Simulation summary

Crystal  Symmetry  Case  Method  Result
BaThNb4Si4C2  P4/mmm  -  DFT (r2SCAN)  energy of formation -0.56 eV/atom
monoclinic In$_2$Y$_4$Se$_7$  C2/m, No. 12  (0 2 1) surface plane  r2SCAN+rVV10  surface energy 0.74 J/m2
monoclinic AlZn$_2$CuP$_8$  P2$_1$/c, No. 14  -  r2SCAN+rVV10  density 3.40 g/cm³; energy above competing phases 31 meV/atom; cohesive energy 3.60 eV/atom
hexagonal ZrBe$_2$N$_2$  P6$_3$/mmc, No. 194  -  DFT (r2SCAN)  density 5.29 g/cm³; cohesive energy 5.83 eV/atom